First-principles data

Calculations on monoclinic Ni2V4O9 (Cc, no. 9) with r2SCAN+U+rVV10 (remark: the magnetic order is undecided) yield a net magnetic moment μ of 0.13 μB/atom.
Calculations on orthorhombic FeCoB2 (Pmn21, no. 31) with DFT (r2SCAN) yield a net magnetic moment μ of 0.33 μB/atom.